Calculated properties

trigonal Rb2YScS4 (No. 164) by DFT (PBEsol) → cell volume per atom 24.9 Å^3/atom